First-principles data

We ran DFT-LDA on a substitutional cadmium impurity at the lithium site (Cd_Li) in Br4Li2Mn (Cmmm, orthorhombic) (1 in 8) (remark: doubtful: it includes the strain energy of another functional's geometry) and found that its substitution energy is 3.7 eV. When a (100) film of Cu5Pd7 (about 7 Å thick ({10-10} on the underlying hexagonal axes), with Ni for the outermost Cu) is calculated with MGGAC, the density of states within about 0.2 eV of the Fermi level is 0.726 states/eV per atom, the spin polarisation near the Fermi level is -25.79 % and the largest spin moment on one atom is 1.288 μB. When a neutral K vacancy in CsKAgSb (Ama2) (32-atom cell) is calculated with MS0 (remark: doubtful), the net spin moment of the cell is 1 μB. We ran hybrid DFT (HSE06) on the (101) surface of Sc3Au2Cu (P4/mmm) (12.6 Å film) and found that its calculated band gap is 0.0 eV. When AgAl6 (I4/mmm, tetragonal) is calculated with EAM (force field), the elastic constant C44 is 31.49 GPa, the Poisson's ratio (Hill average) is 0.355, the longitudinal speed of sound in a polycrystal is 5.621 km/s, the transverse speed of sound in a polycrystal is 2.663 km/s and the elastic Debye temperature is 349.5 K. When the (100) surface plane of ordered Mg0.2Cd0.8S0.6Te0.4 (I-4m2, tetragonal) (8.6 Å film) is calculated with TM (remark: doubtful: it includes the strain energy of another functional's geometry), the surface energy is 0.4 J/m². We ran hybrid DFT (HSE06) on the (11-20) surface plane of CCrNZr (R3m, rhombohedral) (7.9 Å film) (remark: not the ground state; doubtful: it includes the strain energy of another functional's geometry) and found that its surface energy is 3.8 J/m². When B substituting for C in Zr2AuC (P63/mmc) (1 in 8) is calculated with hybrid DFT (HSE06) (remark: doubtful: it includes the strain energy of another functional's geometry), the substitution energy is 0.9 eV. When a neutral cesium-site vacancy (V_Cs) in ordered Cs0.5K0.5InI2 (P2/m, monoclinic) (32-atom cell, from the pure elements) is calculated with DFT (r2SCAN), the defect formation energy is 3.2 eV. We ran DFT (r2SCAN) on the (100) surface plane of F4Fr2Mg (I4/mmm, tetragonal) (4.2 Å film) and found that its surface energy is 0.3 J/m². When the (11-20) surface plane of BiHSrZn (P3m1, trigonal) (13.5 Å film) is calculated with hybrid DFT (HSE06), the ionization potential is 4.5 eV. When a neutral strontium-site vacancy (V_Sr) in AgCuGe2Sr (I-4m2, tetragonal) (25-atom cell, from the pure elements) is calculated with DFT (PBEsol), the defect formation energy is 3.8 eV. When a neutral calcium-site vacancy (V_Ca) in CaS5Sn2 (Pmmn, orthorhombic) (32-atom cell, from the pure elements) is calculated with HSE06+D3(BJ) (remark: doubtful: it includes the strain energy of another functional's geometry), the defect formation energy is 7.4 eV. When the (11-20) surface of MnRh3Ga2 (P-3m1) (4.2 Å film) is calculated with DFT (r2SCAN), the net moment is 0.7 μB per atom. When a substitutional iridium impurity at the rhodium site (Ir_Rh) in CoHf3Rh2 (P4/mmm, tetragonal) (12.5% Ir) is calculated with DFT (PBEsol), the density of states within about 0.4 eV of the Fermi level is 0.900 states/eV per atom, the spin polarisation near the Fermi level is -3.40 % and the largest spin moment on one atom is 0.547 μB. We ran mBEEF on the (100) surface plane of CdCsLiTe2 (I-4m2, tetragonal) (11.5 Å film) (remark: doubtful: it includes the strain energy of another functional's geometry) and found that its surface energy is 0.4 J/m². We ran HSE06+D3 on a sheet of In2S3 (Cm, monoclinic) (2 layers) and found that its calculated smallest direct gap is 2.463 eV. Experiment gives bulk In2S3 (β, I41/amd) a smallest direct gap of 2.03 eV (300 K, optical). When the (11-20) surface plane of ordered Hg0.75Zn0.25Te (R3m, rhombohedral) (9.1 Å film) is calculated with N12, the electron affinity is 3.9 eV. When a substitutional gallium impurity at the tin site (Ga_Sn) (site 1 of 2) in CuPd12Sn3 (P4/mmm, tetragonal) (1 in 6) is calculated with DFT (r2SCAN), the density of states within about 0.4 eV of the Fermi level is 0.695 states/eV per atom. When the (010) surface plane of Ga5Rh6Sc (Cmmm, orthorhombic) (6.4 Å film) is calculated with hybrid DFT (HSE06), the work function is 4.7 eV. We ran DFT (r2SCAN) on the (10-11) surface plane of geikielite (MgO3Ti) (8.3 Å film) and found that its calculated smallest direct gap is 3.841 eV. Measurements on bulk MgO3Ti (R-3) find a band gap of 3.7 eV (298 K). We ran DFT (PBEsol) on a substitutional vanadium impurity at the scandium site (next to 4 As and 2 S) in As3SSc4 (Cmmm, orthorhombic) (1 in 16) and found that its substitution energy is 2.8 eV. When a substitutional lanthanum impurity at the radium site (La_Ra) in PoRa (Fm-3m, cubic) (1 in 16) is calculated with hybrid DFT (HSE06), the calculated widest gap near the Fermi level is 2.078 eV and the calculated gap between filled and empty levels is 0.000 eV. We ran DFT-LDA on the (11-20) surface plane of HfP2Sr (R3m, rhombohedral) (5.7 Å film) and found that its electron affinity is 3.4 eV.